First-principles data

Mn at the (11-24)[1-100] symmetric tilt grain boundary in hcp Ru, substituting for Ru, 1.55 solute atoms per nm² by LDA + Landauer transport (remark: the same calculation in r2SCAN missed its lab check on pure metals' clean boundaries; what a magnetic solute adds depends strongly on the functional; may not be converged) → specific resistance of one spin channel alone (spin up) 1.38 fΩ m², specific resistance of one spin channel alone (spin down) 1.43 fΩ m²
manganese at a Σ7 (321)[-111] symmetrical tilt grain boundary in body-centered cubic molybdenum, substitutional at Mo site, 5.38 solute atoms/nm² by r2SCAN + Landauer transport (remark: this method missed its lab check on pure metals' clean boundaries; the solute changed the boundary's structure; the functionals differ widely on the added resistance; what a magnetic solute adds depends strongly on the functional; the functionals differ on the solute's moment; may not be converged) → specific resistance of one spin channel alone (spin up) 2.00 fΩ m², specific resistance of one spin channel alone (spin down) 1.96 fΩ m²
manganese at the symmetric [-111] tilt boundary Σ7 (321) of fcc copper, substitutional at Cu site, 1.05 solute atoms/nm² by r2SCAN + Landauer transport (remark: this method missed its lab check on pure metals' clean boundaries; the functionals differ widely on the added resistance; what a magnetic solute adds depends strongly on the functional; may not be converged) → specific resistance of one spin channel alone (spin up) 0.302 fΩ m², specific resistance of one spin channel alone (spin down) 0.344 fΩ m²
manganese substituting for Co at the Σ5 (310)[001] symmetric tilt grain boundary in fluorite CoSi2, 1.12 solutes per nm² of boundary by r2SCAN + Landauer transport (remark: this method missed its lab check on pure metals' clean boundaries; a lower structure may exist; what a magnetic solute adds depends strongly on the functional; may not be converged) → specific resistance of one spin channel alone (spin up) 4.84 fΩ m², specific resistance of one spin channel alone (spin down) 4.94 fΩ m²
substitutional Co on the Al site of the Σ9(221)[1-10] symmetric tilt grain boundary in CsCl-type RuAl, 1.25 solutes per nm² of boundary by LDA + Landauer transport (remark: the same calculation in r2SCAN missed its lab check on pure metals' clean boundaries; what a magnetic solute adds depends strongly on the functional; the functionals differ on the solute's moment; may not be converged) → specific resistance of one spin channel alone (spin up) 1.94 fΩ m², specific resistance of one spin channel alone (spin down) 2.11 fΩ m²
manganese at the Σ5 [001](310) symmetrical tilt grain boundary in fcc iridium, substitutional at Ir site, 1.07 solute atoms/nm² by LDA + Landauer transport (remark: the same calculation in r2SCAN missed its lab check on pure metals' clean boundaries; what a magnetic solute adds depends strongly on the functional; may not be converged) → specific resistance of one spin channel alone (spin up) 1.57 fΩ m², specific resistance of one spin channel alone (spin down) 1.53 fΩ m²
Mn substituting for Al at the Σ5 (310)[001] symmetric tilt grain boundary in θ-CuAl2, 1.1 solutes per nm² of boundary by r2SCAN + Landauer transport (remark: this method missed its lab check on pure metals' clean boundaries; may include another fault beside the boundary; what a magnetic solute adds depends strongly on the functional; may not be converged) → specific resistance of one spin channel alone (spin up) 1.14 fΩ m², specific resistance of one spin channel alone (spin down) 1.15 fΩ m²